First-principles data

Crystal  Space group  Case  Theory  Remark  Result
LiTiRuSb  F-43m, #216  -  r2SCAN meta-GGA  -  hole mass (harmonic mean over directions) 0.786 m_e
ordered PbS0.5Se0.5Te  C2, #5  -  DFT (PBEsol)  -  formation energy -0.07 eV/atom
MgAg2SnSe4  P-42m, #111  -  WC  -  density of states within about 0.2 eV of the Fermi level 0.089 states/eV per atom
YAg2Ga2  I4/mmm, #139  -  AM05  -  computed band gap 0.00 eV
Ti4TaCo3  P4/mmm  -  r2SCAN meta-GGA  -  volume 14.0 Å³/atom
K2Li4BiSb  Pmm2, #25  uniaxial [001] strain of -2.25%  MACE-MPA-0 (machine-learned potential)  without LO-TO splitting  highest zone-center phonon 376 cm-1
CaCu2SiS4  I-42m, #121  -  HSE06 hybrid DFT  -  computed band gap 3.06 eV
Ag2HgPbSTe3  Cm, #8  -  r²SCAN+rVV10  -  density of states within about 0.2 eV of the Fermi level 0.227 states/eV per atom
Sc4PAsBiSb  P2/m  -  r2SCAN meta-GGA  without LO-TO splitting  highest zone-center phonon 286 cm-1
Sr2CuO4  I4/mmm  -  MACE-MPA-0 (machine-learned potential)  -  formation energy -1.95 eV/atom
NbMo2CrO6  R3, #146  -  MS1  -  density of states within about 0.2 eV of the Fermi level 0.790 states/eV per atom; spin polarisation near the Fermi level 7.51 %; largest spin moment on one atom 2.526 μB
BaCa2MgO  P4/mmm, #123  -  MACE-MPA-0 (machine-learned potential)  -  volume 28.5 Å³/atom